Calculated properties

r2SCAN+rVV10 with HSE06 band edges run on TiAl(101) bonded to Ta₃N₅(011) finished: Schottky barrier Φ_n = 0.21 eV
r2SCAN+rVV10 run on MnIr(110) (P4/mmm) grown on CuSbS₂(001) (Pnma) (remark: this method failed a lab check: work of separation) finished: W_sep = 2.59 J/m^2
r2SCAN meta-GGA run on Ti with Ga in solid solution finished: change in stacking fault energy per unit solute concentration = -19.811 mJ/m² per at.%, γ_SFE (pure host metal) = 349.498 mJ/m², change in crystal volume due to one solute atom = -3.823 Å3
r2SCAN+rVV10 run on HfSi(110) (Pnma) grown on Cu₂HgGeS₄(110) (I4̄2m) (remark: this method failed a lab check: work of separation) finished: W_sep = 1.80 J/m^2
dielectric-dependent PBE0 run on amorphous La₀.₈Dy₀.₂O₁.₅/GaN heterojunction (remark: a learned potential made the glass; 4f levels left out) finished: calculated gate dielectric bandgap = 4.989 eV
r2SCAN meta-GGA run on NbIr on Si(001) finished: interface energy E_int = 0.21 J/m^2
r2SCAN+rVV10 with HSE06 band edges run on SmRh(110) (Pm3̄m) on a HfSiO₄(110) (I4₁/amd) substrate (remark: this method failed a lab check: a barrier's change between two metals on one substrate; 4f levels left out) finished: Schottky barrier Φ_n = 2.32 eV, Schottky barrier Φ_p = 4.97 eV
r2SCAN meta-GGA run on ZrSi₂/InGaP₂(110) interface finished: interface energy E_int = 0.50 J/m^2
r2SCAN+rVV10 run on Co(0001) (P6₃/mmc) grown on GeTe(111) (Fm3̄m) finished: shortest film–substrate distance = 2.42 Å, interfacial dipole = 0.85 eV
r2SCAN meta-GGA run on BaSi/β-Ga₂O₃(001) interface finished: interface energy E_int = -3.24 J/m^2
r2SCAN+rVV10 run on ZrO₂(001) (P4₂/nmc) grown on Bi₂O₂Te(112) (I4/mmm) finished: W_sep = 0.44 J/m^2, shortest film–substrate distance = 2.36 Å, interfacial dipole = 0.39 eV
r2SCAN+rVV10 with HSE06 band edges run on Nb(100) (Im3̄m) on a ZrO₂(100) (Pca2₁) substrate (remark: this method failed a lab check: a barrier's change between two metals on one substrate) finished: Schottky barrier Φ_n = 1.40 eV, Schottky barrier Φ_p = 4.10 eV